Simulation summary

zinc-blende boron phosphide (-3% uniaxial strain along [111]) was studied in GGA-PBEsol, where its strain energy per atom equals 13.96 meV per atom and its uniaxial stress (+ tensile, − compressive) equals -13.05 GPa.